We ran transition-state theory on rev-vdW-DF2//r2SCAN+rVV10 on the reaction Ru(EtCp)2 → C14H17Ru* + H* (by C-H scission; Ru(EtCp)2 = bis(ethylcyclopentadienyl)ruthenium) at a full inhibitor layer of methanethiol (bound by MeSH → CH3S* + ½ H2; 6.3 per nm²) on bare Ru(0001) (1.57 nm² cell, gas at 10 Pa) (remark: not checked against measurements; a spectator ligand has slipped on or left its metal; assumes that the H is carried off; the inhibitors move aside, over an unknown barrier; with estimated vibrations) and found that its log10(net TOF / s⁻¹) at 150 °C, without competing reactions is -35.4, its log10(net TOF / s⁻¹) at 250 °C, without competing reactions is -28.9 and its log10(net TOF / s⁻¹) at 350 °C, without competing reactions is -24.5. We ran transition-state theory on optB88-vdW//r2SCAN+rVV10 on the reaction O-H* + WF6 → O-WF5* + HF at a full inhibitor layer of (dimethylamino)trimethylsilane (bound by SiMe3(NMe2) + H* → SiC3H9* + C2H7N; 2.8 per nm²) on a-SiO2 (4.1 OH/nm²) (1.45 nm² cell, gas at 10 Pa) (remark: not checked against measurements; one patch of a glass that a learned potential made; the slab has a lower form; with estimated vibrations) and found that its log10(net TOF / s⁻¹) at 250 °C, without competing reactions is -15.4, its log10(net TOF / s⁻¹) at 400 °C, without competing reactions is -12.2 and its log10(net TOF / s⁻¹) at 550 °C, without competing reactions is -10.2. When the reaction Hf(NMe2)4 → Hf(NMe2)3* + NMe2* (Hf(NMe2)4 = tetrakis(dimethylamido)hafnium) at a full inhibitor layer of ethanethiol (bound by EtSH → C2H5S* + ½ H2; 6.1 per nm²), less one molecule per cell, on W(110) (clean surface) (1.48 nm² cell, gas at 10 Pa) is calculated with transition-state theory on r2SCAN+rVV10 (remark: not checked against measurements; an unconfirmed saddle; the product can fall back, so it assumes a further step that takes 1 s; with estimated vibrations), the log10(net TOF / s⁻¹) at 150 °C, without competing reactions is -25.5, the log10(net TOF / s⁻¹) at 250 °C, without competing reactions is -24.4 and the log10(net TOF / s⁻¹) at 350 °C, without competing reactions is -23.6. We ran transition-state theory on optB88-vdW//r2SCAN+rVV10 on the reaction Ru(tmm)(CO)3 → Ru(tmm)(CO)2* + CO* (Ru(tmm)(CO)3 = tricarbonyl(trimethylenemethane)ruthenium) at a full inhibitor layer of 1-hexyne (bound by BuCCH → C6H9* + ½ H2; 6.1 per nm²), less one molecule per cell, on Cu(111) (clean surface) (1.48 nm² cell, gas at 10 Pa) (remark: not checked against measurements; from a constrained structure, not a true saddle; the inhibitors move aside, over an unknown barrier; the product can fall back, so it assumes a further step that takes 1 s; the top may be a constrained point on the way into the layer; with estimated vibrations) and found that its log10(net TOF / s⁻¹) at 150 °C, without competing reactions is -20.5, its log10(net TOF / s⁻¹) at 250 °C, without competing reactions is -17.0 and its log10(net TOF / s⁻¹) at 350 °C, without competing reactions is -15.8. When the reaction N-H* + MoCl5 → N-MoCl4* + HCl at a full inhibitor layer of acetylacetone (enol) (bound by Hacac + NH2* → C5H7O2* + NH3; 3.4 per nm²), less one molecule per cell, on a-Si3N4 with 4.3 NH2/nm² and 4.3 NH/nm² (1.16 nm² cell, gas at 10 Pa) is calculated with transition-state theory on HSE06-D3(BJ)//r2SCAN+rVV10 (remark: not checked against measurements; from a constrained structure, not a true saddle; its edge-sharing tetrahedra may be unusually reactive; one patch of a glass that a learned potential made; the slab has a lower form; the true top may be higher; with estimated vibrations), the log10(net TOF / s⁻¹) at 250 °C, without competing reactions is -3.9, the log10(net TOF / s⁻¹) at 400 °C, without competing reactions is -3.4 and the log10(net TOF / s⁻¹) at 550 °C, without competing reactions is -3.2. We ran transition-state theory on ωB97M-V//r2SCAN+rVV10 on the reaction O-H* + AlMe3 → O-AlMe2* + CH4 (AlMe3 = trimethylaluminium) at a full inhibitor layer of (dimethylamino)trimethylsilane (bound by SiMe3(NMe2) + H* → SiC3H9* + C2H7N; 2.7 per nm²), less one molecule per cell, on a-Al2O3 (7.2 OH/nm²) (1.11 nm² cell, gas at 10 Pa) (remark: not checked against measurements; one patch of a glass that a learned potential made; the slab has a lower form; with estimated vibrations) and found that its log10(net TOF / s⁻¹) at 150 °C, without competing reactions is 4.5, its log10(net TOF / s⁻¹) at 250 °C, without competing reactions is 4.4 and its log10(net TOF / s⁻¹) at 350 °C, without competing reactions is 4.4. We ran transition-state theory on ωB97M-V//r2SCAN+rVV10 on the reaction O-H* + HfCp2Cl2 → O-Hf(C5H5)Cl2* + CpH (HfCp2Cl2 = dichlorobis(cyclopentadienyl)hafnium) on amorphous Ta2O5 with 4.7 OH per nm² (1.27 nm² cell, gas at 10 Pa) (remark: r2SCAN+rVV10 missed its lab check on sticking probabilities; one patch of a glass that a learned potential made; the slab has a lower form; with estimated vibrations) and found that its log10(net TOF / s⁻¹) at 150 °C, without competing reactions is -4.7, its log10(net TOF / s⁻¹) at 250 °C, without competing reactions is -1.8, its log10(net TOF / s⁻¹) at 350 °C, without competing reactions is -1.6 and its log10(net TOF / s⁻¹) at 450 °C, without competing reactions is -1.7. When the reaction O-H* + Hf(MeCp)2Me(OMe) → O-Hf(MeCp)2(OMe)* + CH4 (Hf(MeCp)2Me(OMe) = methoxo(methyl)bis(methylcyclopentadienyl)hafnium) at a full inhibitor layer of bis(dimethylamino)dimethylsilane (bound by SiMe2(NMe2)2 + H* → SiC4H12N* + C2H7N; 1.7 per nm²) on a-HfO2 (6.7 OH/nm²) (1.19 nm² cell, gas at 10 Pa) is calculated with transition-state theory on HSE06-D3(BJ)//r2SCAN+rVV10 (remark: not checked against measurements; a surface atom is drawn up, over an unknown barrier; an unconfirmed saddle; one patch of a glass that a learned potential made; the separated products may be too high; with estimated vibrations), the log10(net TOF / s⁻¹) at 150 °C, without competing reactions is -21.9, the log10(net TOF / s⁻¹) at 250 °C, without competing reactions is -18.7 and the log10(net TOF / s⁻¹) at 350 °C, without competing reactions is -16.5. We ran transition-state theory on optB88-vdW//r2SCAN+rVV10 on the reaction MoO2Cl2 → MoO2Cl* + Cl* at a full inhibitor layer of acetylacetone (enol) (bound by Hacac → C5H7O2* + ½ H2; 3.4 per nm²) on bare TiN(100) (1.78 nm² cell, gas at 10 Pa) (remark: not checked against measurements; the adsorbed precursor is ionized, so this holds only at about one per cell; the product can fall back, so it assumes a further step that takes 1 s; with estimated vibrations) and found that its log10(net TOF / s⁻¹) at 250 °C, without competing reactions is -6.8, its log10(net TOF / s⁻¹) at 400 °C, without competing reactions is -8.4 and its log10(net TOF / s⁻¹) at 550 °C, without competing reactions is -9.4.